Calculated properties

crystal; system; functional; minimum titanium–hydroxide Wiberg bond index; largest Ti–O(hydroxo) Wiberg bond index; WBI_min(Ti–OH2); maximum Ti–OH₂ Wiberg bond index
[Ti(OH)4(H2O)2] dissolved in water; distorted octahedral, singlet; ωB97M-V/SMD//B3LYP-D4 with no outer waters; 0.77; 0.96; 0.17; 0.22